Calculated properties

Calculations on an O atom (bonded to 4 In; 2.81 Å from the defect) at an O vacancy (charge 0; the missing O was bonded to 4 In; nearest metals In at 1.4 Å, In at 2.1 Å, In at 2.2 Å, In at 2.5 Å and In at 3.8 Å) in amorphous oxide with a metal composition of In:Ga:Zn = 10:1:1 with DFT-r2SCAN (remark: not checked against measurements; a learned potential made the glass; it may ionize in a larger cell; with the core hole its sign may differ) yield an initial-state oxygen 1s core-electron binding energy minus its mean value in the film without defects of 0.23 eV and an initial-state O 1s core-level binding energy shift relative to the same atom in the defect-free structure of -0.07 eV.